Computed values

Formula  Symmetry  Case  Functional  Remark  Average DOS within approximately ±0.4 eV of the Fermi level [states/eV per atom]
monoclinic As₂BiSc₄  P2₁/m  -  r2SCAN+SOC  -  0.585
tetragonal AgLa₂Pt₃Si₄  P4̄m2  Ge dopant on a Si site (site 1 of 3), 12.5% Ge  vdW-DF3-opt2  -  0.435
cubic Ba₃Co₄Ge₄  I4̄3m  -  DFT (r2SCAN)  doubtful: a missing or small moment may come from starting with too little spin, or none  0.745
β1-AlCu₃  -  Au dopant on an Al site, 1 in 8  DFT-PBEsol  -  0.270
4H-silver  P6₃/mmc  substitutional Ir (site 2 of 2), 1 in 36  rev-vdW-DF2  doubtful: the k-mesh, or the interpolation on it, may be too coarse  0.323
TaNb2N3  Imm2  W substituting for Nb (site 2 of 2), 1 in 8  hybrid DFT (HSE06)  -  0.080
V3Mo5  Im-3m  neutral Mo vacancy (next to 8 Mo), 32-atom cell  r2SCAN+SOC  -  0.751
orthorhombic Ag₃BiSe₄  Pmn2₁  -  BEEF-vdW  -  0.563